crystal  system  theory  remark  result
α-cristobalite SiO2(101) surface with 4.9 single silanol groups per nm²  band of the antisymmetric C-H stretch of CH3 bonded to N (the higher in wavenumber of 2 such; 5 modes per cell) at the reacting site after the step Mg-O-H* + Hf(NMe2)4 → Mg-O-Hf(NMe2)3* + HNMe2 (earlier: MgCp2 binds at O-H and loses Cp as CpH, then H2O replaces the grafted group's Cp with OH, releasing CpH), 1.6 nm² per periodic cell  PBEsol  such values missed their lab check in r2SCAN+rVV10; the product may have lower forms  harmonic wavenumber (intensity-weighted mean) 2996 cm-1
bare (0001) surface of β-Si3N4  band of the C-H stretch of CH3 bonded to two Si (the 2nd highest in wavenumber of 3 such; one mode per cell) at the reacting site after the step SiMe3(NMe2) → SiMe3* + NMe2*, 1.5 nm² per periodic cell  rev-vdW-DF2  such values missed their lab check in r2SCAN+rVV10; the product may have lower forms  harmonic wavenumber 2923 cm-1